Simulation summary

r2SCAN meta-GGA gives monoclinic Li<sub>4</sub>BeCl<sub>6</sub> (space group No. 9) a cell volume per atom of 20 Å3/atom.
r2SCAN+rVV10 gives monoclinic C<sub>7</sub>H<sub>5</sub>MgNO<sub>5</sub> (space group No. 14) a number of electrons in occupied 2p states per O atom of 4.9 and a mean energy of the filled oxygen 2p states measured from the valence band edge of -2.89 eV.
r2SCAN+U predicts that triclinic Ni<sub>3</sub>Mn<sub>2</sub>Ti(PO<sub>4</sub>)<sub>6</sub> (space group No. 1) has an electron DOS mass m<sub>de</sub> of 12 m0, a N<sub>C</sub> (300 K) of 1.1e+21 per cm³, an energy distance to the next-lowest conduction band with the same spin orientation of 0.26 eV, a m<sub>h</sub> of 38 m0, a valence band DOS mass of 12 m0 and an effective density of states for holes at T = 300 K of 1.1e+21 per cm³.
r2SCAN meta-GGA gives tetragonal Ba<sub>2</sub>Pd<sub>3</sub>ZnGa<sub>4</sub> (space group No. 115) a stiffness coefficient c<sub>11</sub> of 103 GPa, a stiffness coefficient c<sub>12</sub> of 46.1 GPa, a stiffness coefficient c<sub>13</sub> of 60.4 GPa, a stiffness coefficient c<sub>33</sub> of 82.5 GPa, a stiffness coefficient c<sub>44</sub> of 24.6 GPa and a stiffness coefficient c<sub>66</sub> of 1.9 GPa.
r2SCAN meta-GGA gives Mg3RhIn2 (space group Cmmm) a real relative permittivity (n² − k²) at 633 nm of -17 and an imaginary permittivity ε″ at 633 nm of 15.
r2SCAN meta-GGA predicts that orthorhombic Cm<sub>2</sub>(CN<sub>2</sub>)NCl (space group No. 65) has a magnitude of the Cm spin magnetic moment with spin-orbit coupling of 6.09 μB.
r2SCAN meta-GGA predicts that tetragonal SrRu<sub>4</sub>Sn<sub>6</sub> (space group No. 121) has a first-neighbor distance r(Ru–Sn) of 2.58 Å and a first-neighbor distance r(Sr–Sn) of 3.40 Å.
HSE06 hybrid DFT gives trigonal Ba<sub>3</sub>BiSc<sub>2</sub>O<sub>9</sub> (space group No. 164) a computed spin-resolved band gap (one channel) of 4.18 eV.
r2SCAN+U predicts that triclinic SrPb<sub>2</sub>CrF<sub>8</sub> (space group No. 2) has an effective density of states for holes at T = 300 K of 4.8e+20 per cm³, an energy separation to the next valence band of the same spin of 0.27 eV and an energy separation between the spin-up and spin-down valence-band maxima of 2.15 eV.
r2SCAN meta-GGA gives Ag2PbRhF8 (space group P2/m) a total DOS at the Fermi energy calculated with SOC of 0.44 per eV per atom.
r2SCAN meta-GGA predicts that rhombohedral CaAg<sub>9</sub>Bi<sub>2</sub> (space group No. 166) has an unscreened Drude plasma energy of 4.02 eV, a lowest bulk plasmon energy of 8.68 eV, a LSPR quality factor −ε′/ε″ (λ = 633 nm) of 1.1, a total solar absorptance of an opaque surface of 30 %, a visible light transmittance of a 10 nm film of 33 % and a width of the hyperbolic frequency range of 0.00 eV.
r2SCAN+U gives trigonal TlNiAlF<sub>6</sub> (space group No. 149) a spontaneous magnetization of 0.17 T.